r2SCAN+rVV10 run on Cs2AgCrI6 (space group Fm-3m) finished: magnetic moment per atom = 0.00 μ_B/atom
r2SCANh run on orthorhombic MnAgNaTe2 (space group Fdd2, orthorhombic) finished: magnetic moment per atom = 0.00 μ_B/atom
r2SCAN+U with independent particles and HSE06's gap run on rhombohedral ScFeF6 (space group R-3, rhombohedral), gap: HSE06, wavelength: 589, thickness: 500 finished: ion-clamped dielectric constant within the independent-particle approximation (IPA) = 2.25
r²SCAN run on tetragonal SnHfBa2O6 (space group P4/mmm, tetragonal) finished: calculated band gap E_g = 4.09 eV